[r²SCAN] ordered K0.75Rb0.25SrBi (I4mm): CBM effective mass = 0.19 m_e
[GGA-PBEsol] CsIF2 (P63/mmc): CBM effective mass = 0.89 m_e
[DFT-LDA] TeAsI (P3m1): CBM effective mass = 0.57 m_e
[r2SCAN+D3(BJ)] LaLiOSe (P4/nmm): CBM effective mass = 0.52 m_e
[r2SCAN+rVV10] MgZn5S2Te4 (Cm): CBM effective mass = 0.15 m_e
[GGA-PBEsol] Al5As4Sb (I-4m2) (remark: doubtful): CBM effective mass = 0.34 m_e
[OFR2] Na7TaO6 (R3): CBM effective mass = 0.43 m_e
[GGA-PBEsol] ordered Li3Sb0.5As0.5 (P4/nmm), superlattice period 2 + 2 (remark: doubtful): CBM effective mass = 0.39 m_e
[r²SCAN] Cd3HgZn2Se6 (Cm): CBM effective mass = 0.08 m_e
[MVS] ordered CuGa2AsSe0.5S1.5 (C2): CBM effective mass = 0.19 m_e
[r²SCAN] InScAl2Sb4 (I-4): CBM effective mass = 0.37 m_e
[r²SCAN] Mg4ZnHgO6 (C2/m): CBM effective mass = 0.30 m_e